Task: estimate the r²SCAN result for diffusion of the pair of substitutional Cl and a vacancy on Si sites along the (112)[1-10] symmetric tilt grain boundary in C11b WSi2 (remark: not checked against measurements).
Answer: defect segregation energy with respect to bulk WSi2 (negative = bound) -2.42 eV